Compound  Case  Functional  Remark  Result
Cu3Au(111) on Al2O3(01−12) (corundum structure)  -  r2SCAN+rVV10  -  interfacial distance 2.11 angstrom
KN₃ (100) on NbO₂ (100)  -  r2SCAN+rVV10 with HSE06 band edges  -  valence-band offset (KN₃ minus NbO₂) -1.66 eV; conduction-band offset (KN₃ minus NbO₂) 2.34 eV
Si₂CN₄ (100) deposited on Sr₃SiO (010)  -  r2SCAN+rVV10  -  ideal work of separation (W_sep) 1.80 J/m²; minimum distance across the interface d_min 1.62 angstrom; dipole-induced potential shift at the interface 2.28 eV
KNbO₃ (010) on InGaSb₂ (100) [zincblende (110)]  -  r2SCAN+rVV10 with HSE06 band edges  -  valence-band offset (KNbO₃ minus InGaSb₂) -2.84 eV; conduction-band offset (KNbO₃ minus InGaSb₂) 0.34 eV
fcc Co (100) deposited on tetragonal ZrO₂ (001)  -  r2SCAN+rVV10  this method failed a lab check: work of separation  ideal work of separation (W_sep) 1.66 J/m²
Lu/CdSe (0001) contact  -  r2SCAN  -  interface energy -2.78 J/m²
SnSe₂ (0001) on Cu₂ZnGeSe₄ (101)  -  r2SCAN+rVV10 with HSE06 band edges  -  valence-band offset (SnSe₂ minus Cu₂ZnGeSe₄) -0.57 eV; conduction-band offset (SnSe₂ minus Cu₂ZnGeSe₄) -0.10 eV
YSb on Si(111)  -  r2SCAN  -  interface energy 0.72 J/m²
TiIr₃/GaN (101̄0) contact  -  r2SCAN with HSE06 band edges  this method failed its lab check  n-type barrier height 1.10 eV; p-type barrier height 2.05 eV
Al₀.₇₅In₀.₂₅Sb/Al₀.₃₇₅In₀.₆₂₅Sb heterostructure, pseudomorphic on In₀.₆₈₇₅Ga₀.₃₁₂₅Sb(001)  -  HSE06 + SOC  -  conduction-band offset (Al0.375In0.625Sb minus Al0.75In0.25Sb) -0.370 eV; valence-band offset (Al0.75In0.25Sb minus Al0.375In0.625Sb) -0.065 eV; calculated energy gap of Al0.75In0.25Sb 1.187 eV; calculated energy gap of Al0.375In0.625Sb 0.751 eV
Pt in place of Co at the interface of CoSi2(110) on Si(110)  1.59×10¹⁴ per cm²  HSE06  the contact is strongly strained; an idealized interface; the same calculation in r2SCAN failed its lab check  site energy w.r.t. the main interface site (substituting for Co, 1st CoSi₂ atomic layer) 0.00 eV; relative energy (Co site in bulk-like CoSi₂ vs. main interface site) 0.06 eV
GaP (110) deposited on MgF₂ (100)  -  r2SCAN+rVV10  -  ideal work of separation (W_sep) 0.30 J/m²; minimum distance across the interface d_min 2.05 angstrom; dipole-induced potential shift at the interface -0.29 eV
Nb₃Te (100)/Ba₂HfS₄ (001)  -  r2SCAN+rVV10 with HSE06 band edges  this method failed a lab check: a barrier's change between two metals on one substrate  n-type barrier height -0.96 eV; p-type barrier height 2.59 eV
Cu (111) deposited on monoclinic ZrO₂ (110)  -  r2SCAN+rVV10  this method failed a lab check: work of separation  ideal work of separation (W_sep) 1.09 J/m²
Ru (0001) in contact with VC (001) (rock salt type)  -  r2SCAN+rVV10  -  separation work 3.58 J/m²; effective work of adhesion min(W_sep, 2γ_metal) 3.58 J/m²; Young's contact angle 84 deg; interfacial distance 1.68 angstrom
Ga/AlP (110) contact  -  r2SCAN  -  interface energy 0.75 J/m²
ScH₂/diamond (111) contact  -  r2SCAN  -  interface energy 2.50 J/m²
F interstitial at the interface between GeO₂ and the Ge(111) substrate  1.79×10¹⁴ cm⁻²  r2SCAN  another sort of site lies lower; a nearly equal site gives another shift; energies inside the insulator are largely the cost of charging the slab; an idealized interface; this method failed its lab check  ΔE (interstitial in Ge bulk minus main interface site) 0.86 eV; energy difference, interfacial interstitial minus principal interface site 0.00 eV; interfacial substitutional (O site) energy offset from the main interface site -0.22 eV; ΔE (interstitial in GeO₂ interior minus main interface site) 1.44 eV; relative energy (O site in bulk-like GeO₂ vs. main interface site) 1.12 eV
single-layer Bi₂Se₃ in contact with Pt (100)  -  r2SCAN+rVV10  the sheet didn't stay whole  unrelaxed W_sep 2.368 J/m²; interlayer distance 2.112 angstrom; WF of the contact 5.786 eV; vacuum level shift on adding the 2D layer -0.752 eV
Fm-3m CaF2(111) on R-3 ScCl3(0001)  -  r2SCAN+rVV10  -  ideal work of separation (W_sep) 0.24 J/m²; minimum distance across the interface d_min 3.25 angstrom; dipole-induced potential shift at the interface 0.16 eV
Ni₃Ge/GaN (0001) contact  -  r2SCAN  -  interface energy 1.87 J/m²
ScRh₃ (111)/rhombohedral Al₂O₃ (0001)  -  r2SCAN+rVV10 with HSE06 band edges  this method failed a lab check: a barrier's change between two metals on one substrate  n-type barrier height 4.38 eV; p-type barrier height 3.82 eV
Rh (111) deposited on K₂PtCl₆ (111)  -  r2SCAN+rVV10  this method failed a lab check: work of separation  ideal work of separation (W_sep) 0.89 J/m²
F-43m AlP(110) on Cmcm Sr3Sn2O7(100)  -  r2SCAN+rVV10  -  ideal work of separation (W_sep) 0.83 J/m²; minimum distance across the interface d_min 1.83 angstrom; dipole-induced potential shift at the interface 3.38 eV